MgGa2SiN4 (I-42m), Al on Si's site
functional: r2SCAN with HSE06 band edges
no. of unpaired electrons for defect charge +1: 2
no. of unpaired electrons for defect charge 0: 1
no. of unpaired electrons for defect charge -1: 0.00

HgCd2S3 (Cc), Ni on Cd's site, site 4a at 0.5 0.08 0.5
functional: r2SCAN+rVV10 with HSE06 band edges
zero-phonon line for electron capture in charge state +1: 1.20 eV
Franck–Condon relaxation energy on electron trapping by the +1 charge state: 0.26 eV
avg. phonon energy (e⁻ capture at q = +1): 29 meV
lower limit on the Huang–Rhys factor for electron capture by a center of charge +1: 9.0
configuration-coordinate crossing-point barrier for electron capture by the +1 charge state: 0.83 eV
peak emission energy Eem for electron capture at charge +1 (if radiative): 0.93 eV

tetragonal ScBi2 (I4/mmm, tetragonal)
functional: r2SCAN+rVV10
Fermi-level density of states g(EF) in the presence of SOC: 0.40 per eV per atom

monoclinic Sr2Sb2O2S3 (C2/m, monoclinic), (001) face, terminated by a half-occupied layer of S, with Sb beneath, from the bulk band edges
functional: r²SCAN
VBM depth below vacuum: 5.19 eV

tetragonal GeSiS4 (I-4, tetragonal), N atom occupying a S lattice site
functional: r2SCAN with HSE06 band edges
zero-phonon line for electron capture in charge state 0: 2.39 eV
Franck–Condon relaxation energy on electron trapping by the 0 charge state: 0.66 eV
avg. phonon energy (e⁻ capture at q = 0): 52 meV
lower limit on the Huang–Rhys factor for electron capture by a center of charge 0: 12.8
configuration-coordinate crossing-point barrier for electron capture by the 0 charge state: 1.13 eV
peak emission energy Eem for electron capture at charge 0 (if radiative): 1.73 eV

10H-silicon carbide (P3m1, trigonal), B atom occupying a C lattice site, site 1a at 0 0 0.48
functional: r2SCAN with HSE06 band edges
(0/+) charge transition level above the VBM: 0.43 eV
(0/+) charge transition level below the CBM: 2.47 eV
(−/0) charge transition level above the VBM: 1.09 eV
(−/0) charge transition level below the CBM: 1.81 eV
experiment: SiC (4H, P63mc): defect level above the valence band 0.35 eV (for B, acceptor, shallow level); SiC (6H, P63mc): defect level above the valence band 0.73 eV (for B, deep boron acceptor, optical ionisation energy)

luzonite-type In3GaAs4 (P-43m, cubic), antisite As on the Ga sublattice
functional: r2SCAN+rVV10 with HSE06 band edges
zero-phonon line for electron capture in charge state +2: 0.37 eV
Franck–Condon relaxation energy on electron trapping by the +2 charge state: 0.17 eV
avg. phonon energy (e⁻ capture at q = +2): 22 meV
lower limit on the Huang–Rhys factor for electron capture by a center of charge +2: 7.7
configuration-coordinate crossing-point barrier for electron capture by the +2 charge state: 0.06 eV

cadmium telluride, complex of an In atom occupying a Cd lattice site and an In atom occupying a Cd lattice site
functional: r²SCAN
(0/2+) charge transition level above the VBM: 1.19 eV